Computed values

formula & space group & system & theory & remark & calculated band gap Eg [eV] & measured \\
\hline
Al2PSb & Pmn21 & - & HSE06 & - & 1.13 & - \\
Zn₄S₃Se & #115 & at 8 GPa & HSE06 & - & 3.34 & - \\
TaWMo₂Si₈ & #47 & - & PBEsol+DMFT & - & 0.00 & - \\
Cd₂HgSeTe₂ & #8 & applied [001]–[010] shear of +2.25% & r²SCAN & - & 0.44 & - \\
anticotunnite Na₂S & - & - & DSH & - & 4.35 & - \\
Sn₄SSe₇ & #156 & with the lattice vectors of Pt₄SSe₇ & HSE06+D3(BJ) & doubtful & 0.23 & - \\
SrPtSb-type BaPtAs & - & - & r²SCAN & - & 0.00 & - \\
InAlPAs & #25 & +2% (001) biaxial strain & r²SCAN & - & 1.52 & - \\
NbPt₂ & #191 & at 12 GPa & HSE06 & - & 0.00 & - \\
LaHfSbO₆ & #149 & - & r²SCAN & - & 4.09 & - \\
Cs₂Sr₂PBi & #99 & +3% (100) biaxial strain & HSE12 & - & 1.47 & - \\
AgInSe₂ & #166 & uniaxially strained by +0.75% along [11̄00] & r2SCAN+rVV10 & - & 0.00 & unstrained AgInSe2 (chalcopyrite, I-42d): band gap 1.2 eV (direct) \\
TiVI6 & P-31m & - & LDA & not the ground state & 0.00 & - \\
Y2NO & R-3m & - & HSE06 & - & 0.00 & - \\
Cu₂CdSiS₂Te₂ & #42 & at 2 GPa & HSE06 & - & 1.24 & - \\
AuGaSe2 & P42/m & -1% biaxial strain in the (110) plane & SCAN0 & - & 4.26 & - \\